Computed values

Formula, Space group, System, Method, Volume per atom [Å^3/atom]
trigonal SrMg2Bi2, P-3m1, -, r2SCAN+rVV10, 32
tetragonal Gd2Os, I4/mmm, -, r2SCAN+rVV10, 26
rhombohedral ordered In0.5Ga0.5As0.5P0.5, R3m, -, r²SCAN, 24
orthorhombic Cd2ZnTe2Se, Cmc21, -, r²SCAN, 31
monoclinic Li2MgGeO4, Pc, -, r²SCAN, 11
tetragonal Ag4PbZn7In4Te16, I-4, -, HSEsol, 31
orthorhombic BaPt2Al, Pnma, -, r²SCAN, 22
monoclinic Na4AlTiGe2O8(PO4), Cc, -, r²SCAN, 12
orthorhombic LaSc2Te4, Cmcm, -, r2SCAN+rVV10, 30
hexagonal Tm3Pd2Hg3, P-62m, -, r²SCAN, 22
rhombohedral ZnSbO3, R3, -, r2SCAN+rVV10, 12
orthorhombic Sc3Se2S, Immm, -, GGA-PBEsol, 19
orthorhombic VCo, Cmmm, NM calculation, r²SCAN, 11
Ba2CdO3, Immm, -, r²SCAN, 19
V3Zn3N, Fd-3m, -, r²SCAN, 12
tetragonal YPd5Ga2, I4/mmm, -, r²SCAN, 16